Simulation summary

At the vdW-DF2 level, CsHSe in P21/m, monoclinic shows a formation energy of -0.8 eV/atom. When CsHSe (Pm-3m) is measured, the formation enthalpy is -36.7 kcal/mol (298 K).
At the r²SCAN level, Ti2VSi3C6 in P3m1, trigonal (4 GPa) shows an a-axis lattice constant of 3.146 Å, a unit cell dimension c of 15.74 Å, a theoretical density of 3.730 g/cm3, a ⟨dNN⟩ of 1.910 Å, a minimum first-shell coordination distance d_min of Si of 1.873 Å and a d_max from Si to its first coordination shell of 1.909 Å.
At the r²SCAN level, Mg2ZnAl intermetallic in P21/m, monoclinic (P21/m configuration, 100% heteroatomic pairs) shows a cell volume per atom of 19 Å3/atom.
At the HSE level, Sc6TeO12 in R-3, rhombohedral (12 GPa) shows a cell volume per atom of 11 Å3/atom.